Simulation summary

- strontium hexafluorotitanate [Fm3̄m, #225], element: K: the filling of voids (a learned potential's choice of filling) inserted K per f.u. 1
- CrTiF₆ [I4/mmm, #139]: the filling of voids (a learned potential's choice of filling) inserted K per f.u. 1